Simulation summary

When hexagonal zirconium monophosphide in P6₃/mmc, #194 (r2SCAN-relaxed structure) is calculated with r2SCAN + spin-orbit coupling + Boltzmann transport with a constant mean free path (remark: the same calculation in r2SCAN missed its lab check), the apparent carrier density from the size of the mean Hall coefficient at 295 K is 0.584 ×10²² cm⁻³ and the Hall mobility at 295 K per nm of mean free path is 4.16 cm²/(V s). When PbNbS2 in P63/mmc (r2SCAN structure) is calculated with r2SCAN + spin-orbit coupling + Boltzmann transport with a constant mean free path (remark: the same calculation in r2SCAN missed its lab check; so anisotropic that a polycrystal's value can lie far from the mean), the apparent carrier density from the size of the mean Hall coefficient at 295 K is 0.789 ×10²² cm⁻³ and the Hall mobility at 295 K per nm of mean free path is 3.60 cm²/(V s). We ran HSE06 + Boltzmann transport with a constant mean free path on the Ba-Zn-Sn compound BaZn₂Sn₂ in P4/nmm, #129 (r2SCAN-relaxed structure) (remark: the same calculation in r2SCAN missed its lab check; may not be converged; so anisotropic that a polycrystal's value can lie far from the mean) and found that its apparent carrier density from the size of the mean Hall coefficient at 295 K is 0.634 ×10²² cm⁻³ and its Hall mobility at 295 K per nm of mean free path is 4.00 cm²/(V s). When the K-Zn-Bi compound K₆ZnBi₅ in Pmmn, #59 (r²SCAN geometry, a < c < b setting) is calculated with LAK + Boltzmann transport with a constant mean free path (remark: the same calculation in r2SCAN missed its lab check; without dispersion, so weakly bound layers or chains may lie too far apart; its Fermi surface is small, so slight doping could change this greatly; the mean Hall coefficient's sign depends on the scattering that is assumed; so anisotropic that a polycrystal's value can lie far from the mean; numerically unsure, as it hardly conducts in one direction), the apparent carrier density from the size of the mean Hall coefficient at 295 K is 0.430 ×10²² cm⁻³. We ran PBEsol + Boltzmann transport with a constant mean free path on the Mo-Sn compound MoSn₂ in P6₂22, #180 (r2SCAN-relaxed structure) (remark: the same calculation in r2SCAN missed its lab check; so anisotropic that a polycrystal's value can lie far from the mean) and found that its apparent carrier density from the size of the mean Hall coefficient at 295 K is 1.48 ×10²² cm⁻³ and its Hall mobility at 295 K per nm of mean free path is 1.41 cm²/(V s). When B33 HfPt (r²SCAN geometry, a < c < b setting) is calculated with PBEsol + Boltzmann transport with a constant mean free path (remark: the same calculation in r2SCAN missed its lab check; the lattice has imaginary phonons at 295 K in one or more functionals), the apparent carrier density from the size of the mean Hall coefficient at 295 K is 4.80 ×10²² cm⁻³ and the Hall mobility at 295 K per nm of mean free path is 0.776 cm²/(V s). When the Ag-Sc-Al compound Ag₂ScAl in Fm3̄m, #225 (r2SCAN-relaxed structure) is calculated with r2SCAN + spin-orbit coupling + Boltzmann transport with a constant mean free path (remark: the same calculation in r2SCAN missed its lab check), the apparent carrier density from the size of the mean Hall coefficient at 295 K is 2.26 ×10²² cm⁻³ and the Hall mobility at 295 K per nm of mean free path is 1.95 cm²/(V s). When Zr₃As₂ (zirconium arsenide) in Pnma, #62 (r2SCAN-relaxed structure, b < c < a) is calculated with r2SCAN + spin-orbit coupling + Boltzmann transport with a constant mean free path (remark: the same calculation in r2SCAN missed its lab check), the apparent carrier density from the size of the mean Hall coefficient at 295 K is 1.53 ×10²² cm⁻³ and the Hall mobility at 295 K per nm of mean free path is 1.25 cm²/(V s). We ran r2SCAN + Boltzmann transport with a constant mean free path on the Pt-Hg compound PtHg₄ in Im3̄m, #229 (r2SCAN-relaxed structure) (remark: this method missed its lab check) and found that its apparent carrier density from the size of the mean Hall coefficient at 295 K is 0.393 ×10²² cm⁻³ and its Hall mobility at 295 K per nm of mean free path is 4.80 cm²/(V s). We ran PBEsol + Boltzmann transport with a constant mean free path on ScRuP (scandium ruthenium phosphide) in P6̄2m, #189 (r2SCAN-relaxed structure) (remark: the same calculation in r2SCAN missed its lab check; so anisotropic that a polycrystal's value can lie far from the mean) and found that its apparent carrier density from the size of the mean Hall coefficient at 295 K is 0.413 ×10²² cm⁻³. We ran LAK + Boltzmann transport with a constant mean free path on KSn2 in P63/mmc (r2SCAN structure) (remark: the same calculation in r2SCAN missed its lab check) and found that its apparent carrier density from the size of the mean Hall coefficient at 295 K is 4.32 ×10²² cm⁻³ and its Hall mobility at 295 K per nm of mean free path is 0.857 cm²/(V s). We ran HSE06 + Boltzmann transport with a constant mean free path on the Ba-Ag compound BaAg₂ in P6/mmm, #191 (r2SCAN-relaxed structure) (remark: the same calculation in r2SCAN missed its lab check) and found that its apparent carrier density from the size of the mean Hall coefficient at 295 K is 0.851 ×10²² cm⁻³ and its Hall mobility at 295 K per nm of mean free path is 3.32 cm²/(V s).